reaction Ir(C2H4)2(acac)(g) + 7 H2O(g) → Ir(s) + 9 CO(g) + 29/2 H2(g), acac: acetylacetonate
functional: rev-vdW-DF2
remark: this method missed its lab check, putting depositions too far uphill
electronic reaction energy: 14.25 eV
reaction free energy with each gas at 1 bar (200 °C): 1.29 eV
reaction free energy with each gas at 1 bar (300 °C): -0.75 eV
reaction free energy with each gas at 1 bar (400 °C): -2.81 eV

the reaction Ru(acac)2(CO)2(g) + 2 SiH4(g) → Ru(s) + 2 SiH3OC(CH3)(CHC(CH3)(O))(g) + CHCOH(g) + 1/2 O2(g), acac: acetylacetonate
functional: optB88-vdW//rev-vdW-DF2
remark: this method missed its lab check, putting depositions too far uphill
electronic reaction energy: 4.03 eV
reaction free energy with each gas at 1 bar (200 °C): 3.49 eV
reaction free energy with each gas at 1 bar (300 °C): 3.36 eV
reaction free energy with each gas at 1 bar (400 °C): 3.23 eV

the reaction Ni(iPr-dad)2(g) + Al(CH3)3(g) → NiAl(s) + 4 CH3CH(CH3)NCH2(g) + 2/3 CH3CCH(g) + 1/2 C2H4(g) + 1/6 H2(g), iPr-dad: 1,4-diisopropyl-1,4-diazabutadiene
functional: RPBE//rev-vdW-DF2
remark: this method missed its lab check, putting depositions too far uphill
electronic reaction energy: 0.63 eV
reaction free energy with each gas at 1 bar (200 °C): -2.23 eV
reaction free energy with each gas at 1 bar (300 °C): -2.78 eV
reaction free energy with each gas at 1 bar (400 °C): -3.32 eV

reaction HfCpCl3(g) + SiH3N(CH3)2(g) → HfSi(s) + CpH(g) + CH3NCH2(g) + 3 HCl(g)
functional: optB88-vdW//rev-vdW-DF2
remark: this method missed its lab check, putting depositions too far uphill
electronic reaction energy: 5.62 eV
reaction free energy with each gas at 1 bar (200 °C): 3.58 eV
reaction free energy with each gas at 1 bar (300 °C): 3.19 eV
reaction free energy with each gas at 1 bar (400 °C): 2.81 eV

reaction Sc(Me-amd)3(g) + SiH2Cl2(g) → ScSi(s) + 3 CH3NC(CH3)NCH2(g) + 3/2 H2(g) + 2 HCl(g), Me-amd: N,N'-dimethylacetamidinate
functional: r2SCAN+rVV10//rev-vdW-DF2
remark: this method missed its lab check, putting depositions too far uphill
electronic reaction energy: 8.88 eV
reaction free energy with each gas at 1 bar (200 °C): 5.31 eV
reaction free energy with each gas at 1 bar (300 °C): 4.68 eV
reaction free energy with each gas at 1 bar (400 °C): 4.04 eV

reaction Co(CH2CHCH2)(CO)3(g) + 1/2 CH3CH(CH3)OH(g) → Co(s) + 1/2 CH3C(CH3)O(g) + 3/2 CH2CCH2(g) + 3/2 CO2(g)
functional: r2SCAN+rVV10//rev-vdW-DF2
remark: this method missed its lab check, putting depositions too far uphill
electronic reaction energy: 1.29 eV
reaction free energy with each gas at 1 bar (200 °C): -0.17 eV
reaction free energy with each gas at 1 bar (300 °C): -0.44 eV
reaction free energy with each gas at 1 bar (400 °C): -0.71 eV

reaction NiCp(NO)(g) + 11 O3(g) → Ni(s) + 5 CO2(g) + 3/2 H2(g) + NO(g) + 11 O2(g) + H2O(g)
functional: rev-vdW-DF2
remark: this method missed its lab check, putting depositions too far uphill
electronic reaction energy: -36.18 eV
reaction free energy with each gas at 1 bar (200 °C): -41.28 eV
reaction free energy with each gas at 1 bar (300 °C): -42.33 eV
reaction free energy with each gas at 1 bar (400 °C): -43.36 eV

reaction W((CH3)3CN)2(N(CH3)2)2(g) → W(s) + 2 CH3C(CH2)CH3(g) + 2 C2H2(g) + 5 H2(g) + 2 N2(g)
functional: r2SCAN+rVV10//rev-vdW-DF2
remark: this method missed its lab check, putting depositions too far uphill
electronic reaction energy: 9.60 eV
reaction free energy with each gas at 1 bar (200 °C): 1.34 eV
reaction free energy with each gas at 1 bar (300 °C): -0.07 eV
reaction free energy with each gas at 1 bar (400 °C): -1.49 eV